Computed values

Crystal	Space group	Method	Result
RbGdMnS$_{3}$	Cmcm, #63	r²SCAN+rVV10	n-type DOS effective mass 3.4 m_0; conduction band effective density of states N$_{c}$ at 300 K 1.5e+20 cm^-3; energy offset of the next same-spin conduction band 0.07 eV; hole effective mass 3.7 m_0; m*$_{DOS}$,h 4.7 m_0; N$_{V}$ (300 K) 2.6e+20 cm^-3
Ta$_{3}$SIBr$_{6}$	P3m1, #156	r²SCAN+rVV10	n-type DOS effective mass 6.4 m_0; conduction band effective density of states N$_{c}$ at 300 K 4e+20 cm^-3; CB1–CB2 separation 0.94 eV; hole effective mass 6.4 m_0; m*$_{DOS}$,h 11 m_0; N$_{V}$ (300 K) 9.8e+20 cm^-3
LiK2BP2O8	P2_1/c	DFT (r2SCAN)	n-type DOS effective mass 0.55 m_0; conduction band effective density of states N$_{c}$ at 300 K 1e+19 cm^-3; CB1–CB2 separation 1.42 eV; hole effective mass 14 m_0; m*$_{DOS}$,h 14 m_0; N$_{V}$ (300 K) 1.3e+21 cm^-3
LaSbO$_{4}$	P2$_{1}$/c, #14	DFT (r2SCAN)	n-type DOS effective mass 0.65 m_0; conduction band effective density of states N$_{c}$ at 300 K 1.3e+19 cm^-3; CB1–CB2 separation 1.63 eV; hole effective mass 4.3 m_0; m*$_{DOS}$,h 6.0 m_0; N$_{V}$ (300 K) 3.7e+20 cm^-3
Na$_{2}$BeSiO$_{4}$	P2$_{1}$/c, #14	DFT (r2SCAN)	n-type DOS effective mass 0.49 m_0; conduction band effective density of states N$_{c}$ at 300 K 8.6e+18 cm^-3; CB1–CB2 separation 1.54 eV; hole effective mass 7.1 m_0; m*$_{DOS}$,h 9.3 m_0; N$_{V}$ (300 K) 7.2e+20 cm^-3
KLi$_{2}$SbS$_{4}$	I-42m, #121	DFT (r2SCAN)	n-type DOS effective mass 0.75 m_0; conduction band effective density of states N$_{c}$ at 300 K 1.6e+19 cm^-3; CB1–CB2 separation 1.67 eV; hole effective mass 2.6 m_0; m*$_{DOS}$,h 3.7 m_0; N$_{V}$ (300 K) 1.8e+20 cm^-3
CrPaS$_{4}$	C2/c, #15	DFT (r2SCAN)	n-type DOS effective mass 3.5 m_0; conduction band effective density of states N$_{c}$ at 300 K 1.6e+20 cm^-3; energy offset of the next same-spin conduction band 0.00 eV; ΔE from CBM to opposite-spin CBM 0.15 eV; hole effective mass 2.2 m_0; m*$_{DOS}$,h 2.2 m_0
RbHI	C2/m, #12	r²SCAN+rVV10	n-type DOS effective mass 0.89 m_0; conduction band effective density of states N$_{c}$ at 300 K 2.1e+19 cm^-3; CB1–CB2 separation 0.86 eV; hole effective mass 2.2 m_0; m*$_{DOS}$,h 2.7 m_0; N$_{V}$ (300 K) 1.1e+20 cm^-3
corundum-type Mg$_{4}$Nb$_{2}$O$_{9}$	-	DFT (r2SCAN)	n-type DOS effective mass 1.6 m_0; conduction band effective density of states N$_{c}$ at 300 K 5.2e+19 cm^-3; CB1–CB2 separation 0.15 eV; hole effective mass 3.4 m_0; m*$_{DOS}$,h 7.3 m_0; N$_{V}$ (300 K) 4.9e+20 cm^-3
IrSbSe	P2$_{1}$/c, #14	DFT (r2SCAN)	n-type DOS effective mass 1.3 m_0; conduction band effective density of states N$_{c}$ at 300 K 3.7e+19 cm^-3; CB1–CB2 separation 0.00 eV; hole effective mass 0.37 m_0; m*$_{DOS}$,h 0.62 m_0; N$_{V}$ (300 K) 1.2e+19 cm^-3
La$_{2}$O$_{2}$S	P6$_{3}$/mmc, #194	DFT (r2SCAN)	n-type DOS effective mass 1.7 m_0; conduction band effective density of states N$_{c}$ at 300 K 5.7e+19 cm^-3; CB1–CB2 separation 0.11 eV; hole effective mass 1.8 m_0; m*$_{DOS}$,h 3.1 m_0; N$_{V}$ (300 K) 1.4e+20 cm^-3
GaVO$_{3}$	P2$_{1}$/m, #11	r²SCAN+U	n-type DOS effective mass 4.6 m_0; conduction band effective density of states N$_{c}$ at 300 K 2.5e+20 cm^-3; energy offset of the next same-spin conduction band 0.09 eV; hole effective mass 7.1 m_0; m*$_{DOS}$,h 11 m_0; N$_{V}$ (300 K) 9.7e+20 cm^-3
LaAl$_{3}$Br$_{12}$	P3$_{1}$21, #152	r²SCAN+rVV10	n-type DOS effective mass 40 m_0; conduction band effective density of states N$_{c}$ at 300 K 6.3e+21 cm^-3; CB1–CB2 separation 0.00 eV; m*$_{DOS}$,h 15 m_0; N$_{V}$ (300 K) 1.5e+21 cm^-3; energy separation ΔE to the next valence band 0.00 eV
C$_{22}$H$_{28}$N$_{2}$O$_{2}$S$_{2}$	C2, #5	r²SCAN+rVV10	n-type DOS effective mass 6.5 m_0; conduction band effective density of states N$_{c}$ at 300 K 4.2e+20 cm^-3; CB1–CB2 separation 0.53 eV; hole effective mass 7.4 m_0; m*$_{DOS}$,h 6.8 m_0; N$_{V}$ (300 K) 4.5e+20 cm^-3
La11V12O36	P1	r²SCAN+U	n-type DOS effective mass 5.3 m_0; conduction band effective density of states N$_{c}$ at 300 K 3e+20 cm^-3; energy offset of the next same-spin conduction band 0.06 eV; m*$_{DOS}$,h 10 m_0; N$_{V}$ (300 K) 8.3e+20 cm^-3; ΔE to next VB (same spin) 0.06 eV
Zn$_{2}$CoTeO$_{6}$	C2/c, #15	r²SCAN+U	n-type DOS effective mass 0.31 m_0; conduction band effective density of states N$_{c}$ at 300 K 4.3e+18 cm^-3; energy offset of the next same-spin conduction band 1.51 eV; hole effective mass 30 m_0; m*$_{DOS}$,h 20 m_0; N$_{V}$ (300 K) 2.2e+21 cm^-3